{"formula": "orthorhombic Rb2CdPb", "sg": "Cmcm, #63", "xc": "r2SCAN", "bulk modulus B0 [GPa]": 13}
{"formula": "tetragonal PbBiSe2F", "sg": "P4/nmm, #129", "xc": "SevenNet-l3i5 (machine-learned potential)", "bulk modulus B0 [GPa]": 45}
{"formula": "WPd12", "sg": "Im-3", "xc": "HSE06", "bulk modulus B0 [GPa]": 163}
{"formula": "tetragonal W4MoGe3", "sg": "I4/mcm, #140", "xc": "PET-MAD-S 1.6 (machine-learned potential)", "bulk modulus B0 [GPa]": 219}
{"formula": "Sc2NbAs3", "sg": "I4/mmm", "xc": "PET-OMat-S (machine-learned potential)", "bulk modulus B0 [GPa]": 101}
{"formula": "Cd2SeTe", "sg": "R3m", "case": "on the lattice of Hg2SeTe", "xc": "PBEsol", "bulk modulus B0 [GPa]": 42}
{"formula": "YWO4", "sg": "I41/a", "xc": "PET-MAD-S 1.6 (machine-learned potential)", "bulk modulus B0 [GPa]": 152}
{"formula": "orthorhombic Fe5Ni7", "sg": "Cmmm, #65", "xc": "PBEsol", "bulk modulus B0 [GPa]": 212}
{"formula": "rhombohedral La3PtPd8", "sg": "R-3m, #166", "xc": "PET-OMAD-S (machine-learned potential)", "bulk modulus B0 [GPa]": 127}
{"formula": "ZnMnGe", "sg": "P4/nmm", "xc": "PBEsol", "remark": "not the ground state", "bulk modulus B0 [GPa]": 121}
{"formula": "tetragonal Au5NiSb", "sg": "P4/mmm, #123", "xc": "HSE06", "bulk modulus B0 [GPa]": 116}
{"formula": "trigonal KIrO2", "sg": "P-3m1, #164", "xc": "PBEsol", "bulk modulus B0 [GPa]": 119}
{"formula": "tetragonal MoRhNi2", "sg": "P4/mmm, #123", "xc": "PBEsol", "bulk modulus B0 [GPa]": 266}
{"formula": "chlorothiazide form I (C7H6ClN3O4S2)", "xc": "rVV10", "remark": "doubtful: the cell isn't fully relaxed", "bulk modulus B0 [GPa]": 20}
{"formula": "monoclinic Sc2VNiO6", "sg": "P21/c, #14", "xc": "MACE-MPA-0 (machine-learned potential)", "bulk modulus B0 [GPa]": 185}
{"formula": "monoclinic HfMnAu6", "sg": "C2/m, #12", "xc": "PBEsol", "bulk modulus B0 [GPa]": 166}